Calculated properties

We ran DFT-r2SCAN on Cu at the Σ19 (116) symmetric tilt grain boundary about [1-10] in bcc Mo (substitutional at a Mo site 0.9 Å from the GB plane, one solute per 0.61 nm²) (remark: this method missed its lab check) and found that its segregation energy relative to a substitutional site in bulk Mo (negative = favorable segregation) is -1.22 eV.